{"formula": "LaCu4GeP2", "sg": "P4/nmm, No. 129", "xc": "r2SCAN meta-GGA", "electrons per atom (filled shells, La 5d)": 2.4, "band centre from the Fermi level (filled shells, La 5d) [eV]": -3.69, "electrons per atom (filled shells, La 4f)": 0.2, "band centre from the Fermi level (filled shells, La 4f) [eV]": -2.29, "electrons per atom (filled shells, Cu 3d)": 9.7, "band centre from the Fermi level (filled shells, Cu 3d) [eV]": -3.52}
{"formula": "Ca2Ga3Si", "sg": "Cm", "xc": "r2SCAN meta-GGA", "plasma frequency [eV]": 3.71, "rms Fermi velocity [×10⁵ m/s]": 5.65, "resistivity times mean free path [×10⁻¹⁶ Ω m²]": 21.3, "lowest plasma frequency [eV]": 3.21, "highest plasma frequency [eV]": 4.19, "resistivity times mean free path along best axis [×10⁻¹⁶ Ω m²]": 18.3}
{"formula": "SrMnHf2N4", "sg": "Cmcm, No. 63", "xc": "r2SCAN meta-GGA", "quadrupole coupling size (Mn) [MHz]": 20.4, "highest NQR line (Mn) [MHz]": 5.59, "field gradient Vzz (Hf) [×10²¹ V/m²]": 7.52, "field gradient's asymmetry (Hf)": 0.16, "quadrupole coupling size (Hf) [MHz]": 613, "highest NQR line (Hf) [MHz]": 131}
{"formula": "Ir2MnGa", "sg": "P4/mmm, No. 123", "xc": "r2SCAN meta-GGA", "formation energy [eV/atom]": -0.5}